Within PBEsol on HSE06 geometries, Pt on Si's site in α-quartz SiO2 (P3221) (charge +1, spin 1/2, about C2 symmetry, nucleus: Si with 4 O at 1.59 to 1.68 Å, 3.13 Å from the atom with the most spin, mean of 2 alike) (remark: the ground state is unsure; the isotropic part lacks core polarization) is found to have a ²⁹Si isotropic hf coupling (A_xx + A_yy + A_zz)/3 of 1.19 MHz and an anisotropic part b of the silicon-29 hyperfine interaction (where A∥ = a + 2b) of -0.41 MHz.
Within ωB97M-V//ωB97X-D3(BJ), gaseous SF2Cl (name: chlorodifluorosulfur) is found to have a S 3p weight in the hole orbital created by vertical ionization of 51 %, a Cl 3p weight in the hole orbital created by vertical ionization of 28 %, a F 2p weight in the hole orbital created by vertical ionization of 17 % and a hole-orbital RMS radius (vertical ionisation) of 1.6 Å.
polar orthorhombic (Pca21) ZrO2 with La on 6.25% of the cation sites and compensating vacancies on 1.56% of the O sites ((111) film, +1% epitaxial strain, one Zr30La2O63 SQS supercell) was studied in r²SCAN+rVV10, where its effective coordination of La atoms equals 6.6, its mean bond distance of La to its bonded neighbours equals 2.404 Å, its effective coordination of Zr atoms equals 6.5, its mean bond distance of Zr to its bonded neighbours equals 2.149 Å, its effective coordination of O atoms equals 3.3 and its mean bond distance of O to its bonded neighbours equals 2.154 Å.
aqueous [Sr(OH)2(H2O)6] (distorted square antiprismatic, singlet) was studied in ωB97M-V/SMD//B3LYP-D4 with no outer waters, where its HOMO level equals -9.721 eV, its LUMO energy level (E_LUMO, potentially a diffuse state) equals 0.394 eV, its continuum-model energy of solvation equals -262.0 kJ/mol and its total dipole μ_tot equals 18.44 D.
Interstitial N in Ru (P63/mmc) (most stable site, N next to 6 Ru, N taken from NH3 with release of H2) was studied in RPBE on rescaled r²SCAN geometries (remark: the same calculation in r2SCAN missed its lab check on heats of solution), where its solution energy without ZPE correction equals 2.93 eV and its energy of dissolution (r2SCAN ZPVE included) equals 2.52 eV.
The C vacancy in 3C-SiC (F-43m) (1×10²⁰ cm⁻³ of defects in the +2 charge state, neglecting phonon-carrier scattering) was studied in r²SCAN + T-matrix and Boltzmann transport (remark: this method missed its lab check on dopants that give free carriers; the defect's scattering is probably a little low; may not be converged in the phonon mesh; a lower structure may have been missed; this charge state may not be the stable one), where its lattice contribution to thermal conductivity at 300 K including boundary scattering with L_b = 20 nm equals 29.0 W/m-K, its lattice contribution to thermal conductivity at 300 K including boundary scattering with L_b = 100 nm equals 60.1 W/m-K and its lattice contribution to thermal conductivity at 300 K including boundary scattering with L_b = 1000 nm equals 102 W/m-K.
Within HSE06+D3(BJ)//r²SCAN+rVV10, Pt_6 on single-layer WSe2 (adsorbed without reacting with the surface) (remark: the same calculation in r2SCAN+rVV10 missed its lab check; the program warned about an electronic state) is found to have an energy of the heaped or upright form less the flat-lying form of -1.20 eV.
A Ga atom (bonded to 4 O at 1.82 to 1.89 Å) in amorphous phase of In-Ga-Zn-O with 1:3:6 cation stoichiometry (quenched sample no. 1, free of defects) was studied in r²SCAN with semicore states (remark: such values missed their lab check; a learned potential made the glass; the sign means little, as η is near 1), where its ⁷¹Ga quadrupolar coupling constant C_Q equals 24.6 MHz.
An As atom (bonded to 3 C) of gaseous triethylarsine (AsEt3) (in the isolated-molecule limit) was studied in r²SCAN on r²SCAN+rVV10 geometries, where its initial-state Bader charge of As (no core hole) equals 0.76 e and its As Bader charge (core-hole state, incl. hole charge) equals 0.55 e.
Within DFT-HSE06, an O vacancy with added N near the interface of orthorhombic Hf0.5Zr0.5O2(100) on amorphous SiO2 (located 0.7 Å inside the orthorhombic Hf0.5Zr0.5O2 layer from interface 1) (remark: one site in one model; includes a wider rearrangement of the stack; its depth differs with its charge; not checked against measurements) is found to have a binding energy (positive if bound) relative to a free N atom (Fermi level at the VBM of orthorhombic Hf0.5Zr0.5O2) of 6.58 eV.
Within r²SCAN+rVV10, (Al, Ta) co-doped monoclinic ZrO2 (P21/c) with 12.5% Al and 12.5% Ta on the cation sites (relaxed lattice parameters and positions (zero stress), one Zr24Al4Ta4O64 SQS, no configurational averaging) (remark: not checked against measurements) is found to have a pseudocubic lattice parameter, shortest axis of 5.070 Å, an intermediate edge length of the pseudocubic cell of 5.094 Å and a longest pseudocubic axis of 5.305 Å.
a Si DB backed by three O atoms near the Si0.75Ge0.25(001)/SiO2 interface, Si0.75Ge0.25 strained to Si (3.6 Å into the amorphous SiO2 from interface 2, total charge 0, reaction: Si• + HF → Si-F + H) was studied in HSE06 + transition-state theory with a kT/h prefactor (remark: one path at one site in one model; the released atom ends up bonded, not free; not checked against measurements), where its base-10 logarithm of the zero-point-corrected forward rate in s⁻¹ at 125 °C equals 1.4 and its base-10 logarithm of the zero-point-corrected forward rate in s⁻¹ at 400 °C equals 6.3.
H3PO4 attack on a Sc(OH)2(H2O)-OSc(OH)2(H2O) cluster representing Sc2O3 with Sc–O bond rupture in aqueous medium (explicit solvation by 3 further H2O, 1 mol dm⁻³ etchant, mechanism in which the metal first coordinates the new ligand) was studied in ωB97M-V/SMD//B3LYP-D4 (remark: this method missed its lab check; includes the metal's uptake of water; the metal may hold too few waters; forms with a further bridge, which can be much lower, were left out), where its ΔG(separated reactants → reactant complex) at 25 °C equals -94.2 kJ/mol, its ΔG_TS1 relative to the sum of the isolated reactants (Sc–O bond making, T = 25 °C) equals -90.7 kJ/mol, its Gibbs free energy of the intermediate (bond intact, new non-water ligand on the metal) relative to the separated reactants at 25 °C equals -150.3 kJ/mol, its ΔG of TS2 vs. separated reactants (Sc–O cleavage, 25 °C) equals -93.1 kJ/mol and its ΔG of the product complex vs. separated reactants (25 °C) equals -101.2 kJ/mol.
Within ωB97M-V//ωB97X-D3(BJ), the gas-phase reaction e + Mo(C6H6) → C6H6⁺ + Mo + 2e (remark: not checked against measurements) is found to have a thermochemical onset at 0 K of 10.26 eV.
O at a subsurface interstitial site of the Al/Ni-terminated NiAl(110) surface (1.4 O atoms/nm², lowest-energy site within 2.15 Å below the surface) was studied in BEEF-vdW on rescaled rev-vdW-DF2 geometries (remark: the same calculation in rev-vdW-DF2 missed its lab check on pure metals), where its absorption energy (O referenced to gas-phase H2O − H2, negative = exothermic) equals 1.53 eV and its E_rel with respect to O_ads equals 2.29 eV.
An O atom (bonded to 2 Ga and 1 Zn at 1.82 to 2.03 Å) in low-density non-crystalline InGaZnO4 (mass density 5.24 g/cm³) (quenched sample no. 3, free of defects) was studied in LAK on r²SCAN geometries (remark: such values missed their lab check; a learned potential made the glass), where its nuclear quadrupole coupling constant C_Q of ¹⁷O equals 3.75 MHz.